Pb3SnS4 (010) surface [P21/m, #11], 8.3 Å film / GGA-PBEsol / electron affinity: 3.38 eV
ZrTiNi2Ge2 (11-20) surface [R3m, #160], 8.1 Å film / GGA-PBEsol / electron affinity: 3.94 eV
GaAl2N3, (010)-oriented slab, about 14 Å thick ({110} on the underlying cubic axes) / HSEsol / electron affinity: 2.88 eV
RbTlCdSe2 [C2/m], (010) surface, 8.8 Å film / PBEsol+D3(BJ) / electron affinity: 2.12 eV
barium stannate (BaSnO3) [R-3, #148], (11-20) facet, 11.4 Å film / LDA / electron affinity: 3.34 eV; vs experimental value: BaSnO3 (Pm-3m): electron affinity = 3.91 eV
CaO2 [C2/c], (010) surface, 8.9 Å film / r²SCAN / electron affinity: 1.05 eV
GeRhTe3, 2D form / vdW-DF-C09 / electron affinity: 4.30 eV
SrPtPoO6 (11-20) surface [P312, #149], 10.8 Å film / HISS / electron affinity: 5.58 eV
BaGaGeH (11-20) surface [P3m1, #156], 8.6 Å film / HSE / electron affinity: 2.89 eV
Cs2CaCdI6 (10-10) surface [P-3m1, #164], 7.1 Å film / HSE / electron affinity: 2.42 eV
Ca2CdAsBi (110) surface [Cmc21, #36], 8.6 Å film / HISS / electron affinity: 2.49 eV
Ga6PAs5 (100) surface [C2, #5], 17.9 Å film / r2SCAN+SOC / electron affinity: 3.99 eV